First-principles data

Within PBEsol, Ti5Mo2C7 (R-3m) is found to have an elastic constant C33 of 517.2 GPa, an elastic constant C44 of 189.0 GPa and a Poisson's ratio (Hill average) of 0.236.
Y3IrPd2Al3 (P31m) was studied in r2SCAN, where its density of states within about 0.4 eV of the Fermi level equals 0.650 states/eV per atom.
Within SOGGA, VCrIrSi (F-43m) is found to have a formation energy of -0.54 eV/atom.
Within r2SCAN+SOC, the TiRh8(110) surface (I4/mmm) (22.8 Å film) (remark: doubtful: it includes the strain energy of another functional's geometry) is found to have a surface energy of 2.41 J/m2.
Within r2SCAN, CaAg6Ga4 (P-6m2) is found to have a density of states within about 0.4 eV of the Fermi level of 0.343 states/eV per atom.
N substituting for O (next to 1 Fe and 1 Mn) in Sr3MnFeO7 (I4mm) (1 in 28) was studied in HSE06, where its substitution energy equals 4.89 eV.
Within LDA, the (110) surface of Ba5Ga (P4/mmm) (5.8 Å film) is found to have a work function of 1.07 eV.
The (100) surface of NaBGeO4 (I-4) (9.6 Å film) was studied in mBEEF (remark: doubtful: it includes the strain energy of another functional's geometry), where its surface energy equals 1.52 J/m2.
Pb substituting for In (next to 6 Au and 4 Cu) in Au3CuIn2 (P4mm) (1 in 8) was studied in r2SCAN, where its substitution energy equals 0.75 eV.
Hg substituting for Cu in stannite-type copper cobalt tin selenide (1 in 8) was studied in MACE-MPA-0 (machine-learned potential), where its substitution energy equals 0.32 eV.
Within PBEsol, a (10-10) thin film of Sr3PdSn3Bi2 (about 14 Å thick (on the ordered crystal's own axes), with Ba for the outermost Sr) is found to have a density of states within about 0.2 eV of the Fermi level of 0.362 states/eV per atom.
Within r2SCAN, the InNiF6(10-10) surface (R-3) (7.3 Å film) is found to have a largest spin moment on one atom of 2.080 μB.
A neutral As vacancy in Al3AsSb2 (I-4m2) (54-atom cell) was studied in mBEEF, where its calculated widest gap near the Fermi level equals 0.320 eV and its calculated gap between filled and empty levels equals 0.000 eV.
An isolated sheet of VSn2S2Se4 (Cm) (1 layer) was studied in HSE06+D3(BJ) (remark: doubtful), where its ionization potential equals 6.07 eV.
LaCo2AsN (Cmcm) was studied in PBEsol, where its volume equals 14.0 Å³/atom.
Within r2SCAN, the Ru2Ni3Al5(100) surface (Cmmm) (6.1 Å film) is found to have a mean distance to the nearest neighbour of 2.485 Å, a distance between the film's outermost nuclei of 4.171 Å and a shortest distance between two atoms of 2.381 Å.